SevenNet-0 (machine-learned potential) gives PdMn2Zr3 [P4/mmm] an E_f of -0.31 eV/atom.
DFT (PBEsol) gives HfZrCSe [R3m] an E_f of -1.28 eV/atom.
DFT (PBEsol) predicts that GaBNP [P3m1] (-1.2% isotropic strain within the (0001) plane) has an a-axis lattice constant of 3.140 Å, a c of 5.365 Å, a ρ of 4.548 g/cm3, an average nearest-neighbor distance ⟨d_NN⟩ of 1.764 Å, a minimum distance from N to its nearest neighbors of 1.575 Å and a longest center-to-vertex distance in the N coordination polyhedron of 1.575 Å.
HSE06 hybrid DFT predicts that CuAlS2 [P3m1] has an E_f of -0.87 eV/atom.